DFT results

Calculations on HgBeGe2N4 in C222 with r2SCAN meta-GGA yield an average DOS within approximately ±0.2 eV of the Fermi level of 0.134 states/eV per atom.
With DFT (PBEsol), we obtain for CeLu2In3 in P4/mmm a cell volume per atom of 24.4 A^3/atom.